DFT results

formula & space group & case & theory & remark & result \\
\hline
hexagonal GST147 & P$\bar{3}$m1 & neutral tellurium vacancy defect (site 1 of 4), simulation box of 36 atoms & rev-vdW-DF2 & - & mean outward NN displacement Δr around the defect -0.159 Å; maximum host-atom displacement 0.163 Å \\
Rb2CaSnCl6 & R3 & neutral Rb vacancy (site 1 of 2), 30-atom cell & PBE & - & mean outward NN displacement Δr around the defect 0.124 Å; maximum host-atom displacement 0.266 Å \\
BaRuNiAs2 & I-4m2 & neutral Ba vacancy, 25-atom cell & r2SCAN & - & mean outward NN displacement Δr around the defect 0.010 Å; maximum host-atom displacement 0.207 Å \\
Pt$_2$Si$_3$ & P6$_3$/mmc & neutral antisite silicon on the platinum sublattice, simulation box of 40 atoms & PBE & - & mean outward NN displacement Δr around the defect 0.045 Å; maximum host-atom displacement 0.361 Å \\
SnGe$_7$ & P$\bar{4}$3m & neutral germanium vacancy defect (next to 4 Ge), simulation box of 32 atoms & PBE & - & mean outward NN displacement Δr around the defect -0.338 Å; maximum host-atom displacement 0.438 Å \\
Mo$_3$WS$_7$Se & P3m1 & neutral antisite sulfur on the tungsten sublattice, simulation box of 48 atoms & PBE+D3(BJ) & - & mean outward NN displacement Δr around the defect 0.018 Å; maximum host-atom displacement 0.064 Å \\
TiZrH$_2$ & Pmmm & neutral hydrogen vacancy defect, simulation box of 32 atoms & PBEsol & - & mean outward NN displacement Δr around the defect -0.073 Å; maximum host-atom displacement 0.109 Å \\
Cd4SSeTe2 & R3m & neutral S-on-Se antisite, 32-atom cell & PBE & - & mean outward NN displacement Δr around the defect -0.080 Å; maximum host-atom displacement 0.109 Å \\
Au3Ag & R-3m & neutral Au vacancy (site 1 of 4), 32-atom cell & PBEsol & - & mean outward NN displacement Δr around the defect -0.030 Å; maximum host-atom displacement 0.069 Å \\
MoW & Cmmm & neutral tungsten vacancy defect, simulation box of 32 atoms & PBE & - & mean outward NN displacement Δr around the defect -0.021 Å; maximum host-atom displacement 0.028 Å \\
InCuPI & I2$_1$2$_1$2$_1$ & neutral copper vacancy defect, simulation box of 32 atoms & PBEsol & doubtful: the result may have an error that comes from the set-up or the analysis & mean outward NN displacement Δr around the defect -0.168 Å \\
Cd$_4$SSe$_2$Te & Pm & neutral antisite tellurium on the selenium sublattice (site 2 of 2), biaxial ε$_∥$ = -1%, (001) plane in the ordered lattice's basis, cell size 32 atoms & PBEsol & - & mean outward NN displacement Δr around the defect 0.132 Å; maximum host-atom displacement 0.147 Å \\
Pb$_2$SSe & R$\bar{3}$m & neutral antisite sulfur on the lead sublattice, simulation box of 28 atoms & PBE & - & mean outward NN displacement Δr around the defect 0.008 Å; maximum host-atom displacement 0.446 Å \\
NaBiF2Br2 & P4mm & neutral Br-on-Na antisite, under +2% of biaxial strain in the (001) plane, 24-atom cell & PBE & - & mean outward NN displacement Δr around the defect 0.177 Å; maximum host-atom displacement 0.331 Å \\
Sb2SeTe2 & R3m & neutral Te-on-Sb antisite (next to 6 Te), 35-atom cell & PBE+D3(BJ) & - & mean outward NN displacement Δr around the defect 0.030 Å; maximum host-atom displacement 0.083 Å \\
TiZrMg$_4$O$_8$ & C2/m & neutral magnesium vacancy defect (4-fold site), simulation box of 28 atoms & PBEsol & - & mean outward NN displacement Δr around the defect 0.147 Å; maximum host-atom displacement 0.231 Å \\